When a Zn atom (with a share of the trapped electrons; neighbours O at 1.90, 2.10 and 2.15 Å; nearest metal Zn at 2.37 Å; 1.97 Å from the defect) at an O vacancy holding one H (charge -1; as H on metal; the missing O was bonded to 4 Zn; nearest metals Zn at 1.8 Å, Zn at 1.8 Å, Zn at 2.0 Å, Zn at 2.2 Å and Ga at 3.1 Å) in amorphous Ga-Zn-O with Ga:Zn = 1:2 is calculated with r2SCAN (remark: not checked against measurements; a learned potential made the glass; it may ionize in a larger cell; metals trap two of the electrons, and in HSE06 such forms are almost never as stable as charge +1; without the cell's charged background, about 0.2 eV higher per unit of positive charge; with the core hole its sign may differ), the Zn 1s XPS binding energy shift (initial-state approximation) referenced to the mean of all Zn sites in the defect-free film is 0.52 eV and the change in the atom's initial-state Zn 1s binding energy on introducing the defect is 0.30 eV.
We ran r2SCAN on a Zn atom (neighbours O at 1.97, 2.00 and 2.09 Å; H at 1.67 Å; nearest metal Zn at 2.88 Å; 1.67 Å from the defect) at an O vacancy with one H 2.2 Å away (charge -1; as H on metal; the missing O was bonded to 1 In and 3 Zn; the metals nearest to the vacant site are Zn at 1.6 Å, In at 1.9 Å, Zn at 2.1 Å, Zn at 2.2 Å and Zn at 3.2 Å) in amorphous In-Zn oxide (In:Zn = 1:3) (remark: not checked against measurements; a learned potential made the glass; the structure isn't a minimum in HSE06; it may ionize in a larger cell; metals trap two of the electrons, and in HSE06 such forms are almost never as stable as charge +1; without the cell's charged background, about 0.2 eV higher per unit of positive charge; with the core hole its sign may differ) and found that its Zn 1s XPS binding energy shift (initial-state approximation) referenced to the mean of all Zn sites in the defect-free film is 0.69 eV and its change in the atom's initial-state Zn 1s binding energy on introducing the defect is 0.39 eV.
When a Zn atom (bonded to 4 O; 2.27 Å from the defect) at interstitial H (charge +1; as a hydroxyl; nearest metals Zn at 2.3 Å, Zn at 2.4 Å, Zn at 2.5 Å, Zn at 2.5 Å and Zn at 2.8 Å) in amorphous In-Zn-O with In:Zn = 1:5 is calculated with r2SCAN (remark: not checked against measurements; a learned potential made the glass; without the cell's charged background, about 0.2 eV higher per unit of positive charge; with the core hole its sign may differ), the Zn 1s XPS binding energy shift (initial-state approximation) referenced to the mean of all Zn sites in the defect-free film is -0.20 eV and the change in the atom's initial-state Zn 1s binding energy on introducing the defect is 0.06 eV.
We ran r2SCAN on a Zn atom (with a share of the trapped electrons; neighbours O at 2.01, 2.05 and 2.08 Å; nearest metal Zn at 2.44 Å; 4.5 Å from the defect) at interstitial H (charge -1; as a hydroxyl; nearest metals Zn at 2.3 Å, Zn at 2.5 Å, Zn at 2.5 Å, Zn at 2.6 Å and Zn at 2.9 Å) in amorphous InGaZnO_x (In/Ga/Zn molar ratio 1/1/4) (remark: not checked against measurements; a learned potential made the glass; metals trap two of the electrons, and in HSE06 such forms are almost never as stable as charge +1; includes a lasting rearrangement of the glass; without the cell's charged background, about 0.2 eV higher per unit of positive charge; with the core hole its sign may differ) and found that its Zn 1s XPS binding energy shift (initial-state approximation) referenced to the mean of all Zn sites in the defect-free film is 0.68 eV and its change in the atom's initial-state Zn 1s binding energy on introducing the defect is 0.92 eV.